* unsupported (111) nanosheet comprising 3 cationic layers of m-ZrO2 (P21/c), in-plane lattice constants optimized, areas taken before relaxation, unpassivated: r2SCAN+rVV10 (remark: this method missed its lab check) change from the bulk in the spacing between cation layers 1 and 2 (counted from the surface, mean of both faces) 1.7 %
* unsupported 5-cation-layer (111) slab cleaved from ferroelectric o-Hf0.5Zr0.5O2 (Pca21), P_s along c, interleaved Hf and Zr atomic layers, double-sided HF adsorption, 1 per side per 45 Å² cell: r2SCAN+rVV10 (remark: not checked against measurements) change from the bulk in the spacing between cation layers 1 and 2 (counted from the polarization's positive face) -1.5 %, change from the bulk in the spacing between cation layers 2 and 3 (counted from the polarization's positive face) 0.9 %, change from the bulk in the spacing between cation layers 3 and 4 (counted from the polarization's positive face) 0.9 %, change from the bulk in the spacing between cation layers 4 and 5 (counted from the polarization's positive face) 0.3 %
* a free-standing (110) film of 5 cation layers cut from polar orthorhombic (Pmn21) HfO2, indexed on a 3.4 × 5.1 × 3.8 Å cell, at +3% biaxial strain, bare: r2SCAN+rVV10 (remark: this method missed its lab check) change from the bulk in the spacing between cation layers 1 and 2 (counted from the surface, mean of both faces) -0.7 %, change from the bulk in the spacing between cation layers 2 and 3 (counted from the surface, mean of both faces) 0.2 %